r2SCAN meta-GGA run on MoP [P-6m2], diffusion of interstitial H, at the highest-energy transition state for diffusion along [001], H coordinated by 2 P and 2 Mo finished: shortest H-P distance = 1.73 Å, shortest H-Mo distance = 1.82 Å, distance of H from the nearest ideal P site = 1.63 Å, length of H's hop = 1.80 Å